{"formula": "CH3CH(CH3)NCHCHNC(CH3)CH3/NiSi(111) with mixed Ni/Si termination", "xc": "rev-vdW-DF2", "remark": "the surface itself rearranges", "shortest N–Si bond length between adsorbate and surface [angstrom]": 1.89, "shortest C–Si bond length between adsorbate and surface [angstrom]": 1.95, "shortest N–Ni bond length between adsorbate and surface [angstrom]": 2.15, "longest intra-adsorbate C-C bond length [angstrom]": 1.56, "maximum C–N bond distance in the adsorbate [angstrom]": 1.51}
{"formula": "Ta(NMe2)5 adsorbed on bare CoSi2(111), ending in a Si-Co-Si trilayer", "case": "coverage 0.91 per nm², intact", "xc": "vdW-DF2", "remark": "at best metastable, as a reacted form is lower in r2SCAN+rVV10", "shortest bond from adsorbate N to surface Si [angstrom]": 2.08}